[r²SCAN] LaAuSn (space group P6₃/mmc, No. 194): nearest-neighbour bond length d(Au–Sn) = 2.72 Å, nearest-neighbour bond length d(La–Au) = 3.44 Å